Computed values

Formula & Symmetry & Functional & Magnetisation [T] & Spin polarisation at Fermi level [%] \\
\hline
tetragonal MgHfCuIn & P4mm, No. 99 & r2SCAN & 0.043 & -21 \\